DFT results

Crystal & Case & Functional & Remark & Result \\
\hline
an N dangling bond (backed by two Ga and one Al) near the interface of Si3N4 on the polar faces of Al0.25Ga0.75N & 1.0 Å into the Al0.25Ga0.75N from interface 2, the N face, (000-1), of Al0.25Ga0.75N against Si3N4, total charge 0, reaction: N-H + H′2 → N-H′ + HH′ & HISS & one path at one site in one model; an end point may not be fully relaxed; not checked against measurements & E$_{IS}$ − [E(neutral passivated site) + E(H$_2$, gas)] 0.81 eV \\
O_3≡Si• defect near the SiO$_2$/Si(001) interface (model 3) & 3.6 Å into the amorphous SiO2 from interface 2, total charge 0, reaction: Si-H + H′2 → Si-H′ + HH′ & r2SCAN meta-GGA & one path at one site in one model; the same calculation in HSE06 missed its lab check & E$_{IS}$ − [E(neutral passivated site) + E(H$_2$, gas)] 0.28 eV; transition-state energy relative to the isolated neutral passivated site and gas-phase H$_2$ 2.62 eV; E$_{final}$ − [E(isolated neutral passivated site) + E(H$_2$, gas)] -0.01 eV \\
first-layer C_Si antisite with one dangling bond and three C nearest neighbors close to the SiO$_2$ interface on the polar surfaces of 4H-SiC (model 4) & 0.9 Å into the 4H-SiC from interface 1, the Si face, (0001), of 4H-SiC against SiO2, total charge 0, reaction: C-H + H′2 → C-H′ + HH′ & r²SCAN+rVV10 & one path at one site in one model; the same calculation in HSE06 missed its lab check & E$_{IS}$ − [E(neutral passivated site) + E(H$_2$, gas)] 0.03 eV; transition-state energy relative to the isolated neutral passivated site and gas-phase H$_2$ 4.19 eV; E$_{final}$ − [E(isolated neutral passivated site) + E(H$_2$, gas)] 0.03 eV \\
As dangling bond with one As, one Ga and one In back-bond near the Al$_2$O$_3$/As-terminated In$_{0.5}$Ga$_{0.5}$As(001) interface & 1.3 Å into the In0.5Ga0.5As from interface 1, the upper As-terminated (001) face of In0.5Ga0.5As against Al2O3, total charge 0, reaction: As-H + H′2 → As-H′ + HH′ & r2SCAN meta-GGA & one path at one site in one model; not checked against measurements & E$_{IS}$ − [E(neutral passivated site) + E(H$_2$, gas)] 0.11 eV; transition-state energy relative to the isolated neutral passivated site and gas-phase H$_2$ 2.26 eV; E$_{final}$ − [E(isolated neutral passivated site) + E(H$_2$, gas)] 0.58 eV \\
singly coordinated O bonded to one Hf near the a-HfO$_2$/monolayer WS$_2$ interface & 1.4 Å into the amorphous HfO2 from interface 1, total charge 0, reaction: O-H + H′2 → O-H′ + HH′ & HISS & one path at one site in one model; not checked against measurements & E$_{IS}$ − [E(neutral passivated site) + E(H$_2$, gas)] 0.13 eV; transition-state energy relative to the isolated neutral passivated site and gas-phase H$_2$ 1.95 eV; E$_{final}$ − [E(isolated neutral passivated site) + E(H$_2$, gas)] 0.20 eV \\
an N dangling bond (backed by two Ga and one Al) near the interface of Al2O3 on Al0.25Ga0.75N(0001) & 1.1 Å into the Al0.25Ga0.75N from interface 2, the N face, (000-1), of Al0.25Ga0.75N against Al2O3, total charge 0, reaction: N-H + H′2 → N-H′ + HH′ & r²SCAN+rVV10 & one path at one site in one model; not checked against measurements & E$_{IS}$ − [E(neutral passivated site) + E(H$_2$, gas)] 1.32 eV; transition-state energy relative to the isolated neutral passivated site and gas-phase H$_2$ 3.91 eV; E$_{final}$ − [E(isolated neutral passivated site) + E(H$_2$, gas)] 1.32 eV \\
germanium dangling bond with two Ge neighbors and one O neighbor, near the interface between Ge(001) and GeO$_2$ & 0.9 Å into the Ge from interface 1, total charge 0, reaction: Ge-H + H′2 → Ge-H′ + HH′ & r²SCAN+rVV10 & one path at one site in one model; an end point may not be fully relaxed; not checked against measurements & E$_{IS}$ − [E(neutral passivated site) + E(H$_2$, gas)] 0.26 eV \\
an N dangling bond (backed by two Si and one Ga) near the interface of Si3N4 on the polar faces of GaN & 1.3 Å into the amorphous Si3N4 from interface 1, the Ga face, (0001), of GaN against Si3N4, total charge 0, reaction: N-H + H′2 → N-H′ + HH′ & HSE06 hybrid DFT & one path at one site in one model; an end point may not be fully relaxed; not checked against measurements & E$_{IS}$ − [E(neutral passivated site) + E(H$_2$, gas)] 1.24 eV \\
threefold-coordinated N with a dangling bond (bonded to three Ga) near the Al$_2$O$_3$/GaN(0001) interface & 1.1 Å into the GaN from interface 2, the N face, (000-1), of GaN against Al2O3, total charge 0, reaction: N-H + H′2 → N-H′ + HH′ & RPBE & one path at one site in one model; not checked against measurements & E$_{IS}$ − [E(neutral passivated site) + E(H$_2$, gas)] 1.48 eV; transition-state energy relative to the isolated neutral passivated site and gas-phase H$_2$ 3.24 eV; E$_{final}$ − [E(isolated neutral passivated site) + E(H$_2$, gas)] 1.48 eV \\
a Si dangling bond (backed by two N and one O) near the interface of Si2N2O on Si(001) & 3.4 Å into the amorphous Si2N2O from interface 2, total charge 0, reaction: Si-H + H′2 → Si-H′ + HH′ & HISS & one path at one site in one model; not checked against measurements & E$_{IS}$ − [E(neutral passivated site) + E(H$_2$, gas)] 0.30 eV; transition-state energy relative to the isolated neutral passivated site and gas-phase H$_2$ 2.92 eV; E$_{final}$ − [E(isolated neutral passivated site) + E(H$_2$, gas)] 0.30 eV \\
twofold-coordinated N with a dangling bond (bonded to two Si) near the Si$_3$N$_4$/Si(001) interface & 1.6 Å into the amorphous Si3N4 from interface 1, total charge 0, reaction: N-H + H′2 → N-H′ + HH′ & HISS & one path at one site in one model; an end point may not be fully relaxed; not checked against measurements & E$_{IS}$ − [E(neutral passivated site) + E(H$_2$, gas)] 0.60 eV; E$_{final}$ − [E(isolated neutral passivated site) + E(H$_2$, gas)] 0.60 eV \\
twofold-coordinated N with a dangling bond (bonded to two Si) near the Si$_4$O$_5$N$_2$/Si(001) interface & 4.6 Å into the amorphous Si4O5N2 from interface 2, total charge 0, reaction: N-H + H′2 → N-H′ + HH′ & r²SCAN+rVV10 & one path at one site in one model; the reactants have a lower arrangement; not checked against measurements & E$_{IS}$ − [E(neutral passivated site) + E(H$_2$, gas)] -0.04 eV \\
Si DB backed by three O atoms near the Si$_{0.75}$Ge$_{0.25}$(001)/SiO$_2$ interface, Si$_{0.75}$Ge$_{0.25}$ strained to Si & 3.6 Å into the amorphous SiO2 from interface 2, total charge 0, reaction: Si-H + H′2 → Si-H′ + HH′ & RPBE & one path at one site in one model; the same calculation in HSE06 missed its lab check & E$_{IS}$ − [E(neutral passivated site) + E(H$_2$, gas)] 0.62 eV; transition-state energy relative to the isolated neutral passivated site and gas-phase H$_2$ 2.81 eV; E$_{final}$ − [E(isolated neutral passivated site) + E(H$_2$, gas)] 0.12 eV \\
N DB with three Ga back bonds near the SiO$_2$/GaN interfaces on the polar faces & 1.0 Å into the GaN from interface 2, the N face, (000-1), of GaN against SiO2, total charge 0, reaction: among the atoms of N-H + H′2, a step that breaks H-H and forms N-H and Si-H & HISS & one path at one site in one model; not checked against measurements & E$_{IS}$ − [E(neutral passivated site) + E(H$_2$, gas)] 1.46 eV; E$_{final}$ − [E(isolated neutral passivated site) + E(H$_2$, gas)] 1.42 eV \\